Calculated properties

According to HSE06+D3(BJ), downeyite (SeO₂) (+6.75% shear strain between [110] and [001]) has a strong-absorption edge at α = 10 × 10⁴ cm⁻¹ of 5.450 eV, a reflectance (589 nm) of 11.38 %, an index of refraction n for 589 nm light of 2.018, a 589 nm extinction coefficient of 0.000, an index of refraction n for 193 nm light of 2.723 and a 193 nm extinction coefficient of 1.207. Measurements on unstrained SeO2 (P42/mbc) find a refractive index of 1.76 (at 589 nm). At the DFT-HSE06 level, Cs₃Ag₂I (P4/mmm, tetragonal) shows a cell volume per atom of 49 Å³/atom. According to HSEsol, AgCu₇ (Fm3̄m, cubic) has a calculated E_g of 0.0 eV. According to DFT-PBEsol, AgBi₂F₈ (C2/m, monoclinic) has a Debye temperature from elastic constants of 265.8 K.